DFT results

Y2AsSb [P4/mmm]
functional: hybrid DFT (HSE06)
remark: doubtful: it includes the strain energy of another functional's geometry
formation energy: -1.6 eV per atom

Mn2Fe3Ni5 [P4/mmm]
functional: MACE-MPA-0 (machine-learned potential)
formation energy: 0.0 eV per atom